AgAuS4 [P2/c], at 300 K / r2SCAN / median speed (heat carriers along the best direction): 1.5 km/s / median lifetime (heat carriers along the best direction): 18 ps
Sr2Pd3O8 [C2/m] / r2SCAN / rms displacement along one axis at 0 K (Sr): 0.039 Å / rms displacement along one axis at 0 K (Pd): 0.030 Å / rms displacement along one axis at 0 K (O): 0.055 Å
Mg3HfZr2N6 [C2/m] / r2SCAN / highest phonon frequency: 682 cm-1 / highest longitudinal phonon frequency at gamma: 676 cm-1 / mean phonon frequency: 366 cm-1 / Debye temperature of the mean phonon frequency: 703 K / widest phonon gap: 0 cm-1 / zero point energy: 68.1 meV/atom
InAlSb$_{2}$ [I$\bar{4}$2d, no. 122], electron carriers / r2SCAN + SOC (remark: The undoped crystal's own electrons and holes change the coefficient by 10 μV/K or more up to 10¹⁸ per cm³ at 900 K, and the second set's often at heavier doping and lower temperature too. Those values hang on the gap, and on giving electrons and holes the same relaxation time. r2SCAN usually makes a gap too narrow. HSE06 gives these bands a gap of 1.15 eV) / highest power factor over relaxation time (300 K): 15 ×10¹⁰ W/(m K² s) / highest power factor over relaxation time (600 K): 54 ×10¹⁰ W/(m K² s) / highest power factor over relaxation time (900 K): 100 ×10¹⁰ W/(m K² s)
Bi$_{2}$MgTe$_{4}$ [R$\bar{3}$m, no. 166], hole carriers / r2SCAN + SOC (remark: The undoped crystal's own electrons and holes change the coefficient by 10 μV/K or more up to 10¹⁹ per cm³ at 600 K and up to 10²⁰ at 900 K, and the second set's often at heavier doping and lower temperature too. Those values, of which some even have their sign reversed, hang on the gap, and on giving electrons and holes the same relaxation time. r2SCAN usually makes a gap too narrow. HSE06 gives these bands a gap of 0.32 eV) / Seebeck coefficient at 900 K (doping 1e+18 per cm³): -44 μV/K / Seebeck coefficient at 900 K (doping 1e+19 per cm³): 63 μV/K / Seebeck coefficient at 900 K (doping 1e+20 per cm³): 234 μV/K / Seebeck coefficient at 900 K (doping 1e+21 per cm³): 142 μV/K
Sr$_{3}$MoN$_{4}$ [C2/c, no. 15] / r2SCAN / electronic permittivity: 4.83 / ionic permittivity: 7.97 / refractive index: 2.20 / birefringence: 0.056 / reflectance below the gap: 0.140 / electronic polarisability: 20.1 Å³ per formula unit
Bi$_{2}$Sb$_{2}$S$_{3}$ [R$\bar{3}$m, no. 166], electron carriers / r2SCAN + SOC (remark: The undoped crystal's own electrons and holes change the coefficient by 10 μV/K or more up to 10¹⁸ per cm³ at 300 K, up to 10¹⁹ at 600 K and up to 10²⁰ at 900 K, and the second set's often at heavier doping and lower temperature too. Those values hang on the gap, and on giving electrons and holes the same relaxation time. r2SCAN usually makes a gap too narrow. HSE06 gives these bands a gap of 0.20 eV) / Seebeck coefficient at 300 K (doping 1e+18 per cm³): -262 μV/K / Seebeck coefficient at 300 K (doping 1e+19 per cm³): -210 μV/K / Seebeck coefficient at 300 K (doping 1e+20 per cm³): -103 μV/K / Seebeck coefficient at 300 K (doping 1e+21 per cm³): -46 μV/K
CuAlSiSe$_{4}$ [I$\bar{4}$, no. 82] / r2SCAN / strongest Raman line: 186 cm-1 / strongest Raman line percent of area: 31 / strongest Raman line efficiency: 1500 ×10⁻⁹ per cm per sr / total Raman efficiency: 4700 ×10⁻⁹ per cm per sr / mean electronic permittivity: 6.59